HSE06 ΔSCF on r2SCAN+rVV10 geometries gives a surface In atom (bonded to 4 O, and to 2 F of the adsorbate; 1.7 Å below the adsorbate-free surface's top heavy atom) beside reacted MoF6 (split into F5MoO (with O from the slab, on In) and F (on In)) on hydroxylated bixbyite In2O3(111), with 3.4 bridging OH per nm² (coverage 0.56 per nm²) (remark: its lab check passed, but had no case like this; other products may be lower) an EB(In 3d5/2) − EB(substrate In 3d5/2) of 0.73 eV.

r2SCAN ΔSCF on r2SCAN+rVV10 geometries gives a surface In atom (bonded to 3 P, and to O of the adsorbate; 0.5 Å below the adsorbate-free surface's top heavy atom) beside intact adsorbed RuO4 on clean InP(110) (coverage 0.68 per nm²) (remark: its lab check passed, but had no case like this; partly dissociated, with a bond stretched by over 18%; at best metastable, as a reacted form is lower) an EB(In 3d5/2) − EB(substrate In 3d5/2) of 0.21 eV, an initial-state contribution to the In 3d5/2 core-level shift relative to the substrate peak of 0.07 eV and a screening component of the substrate-referenced indium 3d5/2 binding-energy shift of 0.14 eV.